Calculated properties

Q: What does optB88-vdW give for MoNi5 (P-62m) (remark: doubtful: it includes the strain energy of another functional's geometry)?
A: The ΔHf is -0.05 eV per atom.

Q: What does DFT-PBEsol give for La2Sc4Sb2S (Cm)?
A: The ΔHf is -0.92 eV per atom.

Q: What does DFT-PBEsol give for Li8Zn (I4/mmm)?
A: The ΔHf is -0.03 eV per atom.

Q: What does hybrid DFT (HSE06) give for BaCa3Se4 (I4/mmm)?
A: The ΔHf is -2.16 eV per atom.

Task: estimate the r²SCAN+D3(BJ) result for TaSn3Se8 (P-3m1).
Answer: ΔHf -0.52 eV per atom

Task: estimate the DFT-PBEsol result for BaTeBr (Immm).
Answer: ΔHf -1.77 eV per atom

Q: What does DFT-PBEsol give for Hf2Zr5C3N4 (R3m)?
A: The ΔHf is -1.57 eV per atom.

Q: What does DFT-PBEsol give for Pt2Fe5Pd (Imm2)?
A: The ΔHf is 0.05 eV per atom.

Task: estimate the PBEsol+D3(BJ) result for CsH3Cd2S2O10 (C2/m) (remark: doubtful: it includes the strain energy of another functional's geometry).
Answer: ΔHf -1.49 eV per atom

Task: estimate the DFT (r2SCAN) result for RuFe2Al3 (P4/mmm) (remark: doubtful: it relaxed to a cell whose proportions differ from the given one's by over 8%).
Answer: ΔHf -0.37 eV per atom

Q: What does r²SCAN+rVV10 give for Mo3VS8 (Cmcm)?
A: The ΔHf is -1.07 eV per atom.

Q: What does r²SCAN+rVV10 give for Pt3Cu3Al2 (Pmmm) (remark: doubtful: it includes the strain energy of another functional's geometry)?
A: The ΔHf is -0.61 eV per atom.

Task: estimate the mBEEF result for Ni2CoAl3 (P3m1).
Answer: ΔHf -0.26 eV per atom

Q: What does DFT (r2SCAN) give for LaAg2Sn2 (I4/mmm)?
A: The ΔHf is -0.48 eV per atom.

Q: What does DFT-PBEsol give for LaZnGa2 (Cmcm)?
A: The ΔHf is -0.51 eV per atom.

Q: What does MS1 give for Hg3HfSe2Br6 (P21/c) (remark: doubtful: it includes the strain energy of another functional's geometry)?
A: The ΔHf is -0.88 eV per atom.

Task: estimate the DFT (LDA) result for AgCu2BiSe4 (I-42m).
Answer: ΔHf -0.09 eV per atom

Task: estimate the r²SCAN+rVV10 result for dimanganese nitride (P-31m).
Answer: ΔHf -0.44 eV per atom

Q: What does hybrid DFT (HSE06) give for CdTaNO2 (P4mm)?
A: The ΔHf is -1.47 eV per atom.

Task: estimate the DFT (LDA) result for Mg6Si2NF (Fm-3m).
Answer: ΔHf -0.78 eV per atom

Q: What does SOGGA11 give for Ag8In (I4/mmm)?
A: The ΔHf is -0.03 eV per atom.

Task: estimate the DFT (LDA) result for YAg2Si2 (I4/mmm) (remark: doubtful: it includes the strain energy of another functional's geometry).
Answer: ΔHf -0.48 eV per atom

Q: What does DFT (r2SCAN) give for TaZn2 (Fd-3m)?
A: The ΔHf is -0.15 eV per atom.

Task: estimate the optB88-vdW result for Pt3Se4 (C2/m) (remark: doubtful: it includes the strain energy of another functional's geometry).
Answer: ΔHf -0.13 eV per atom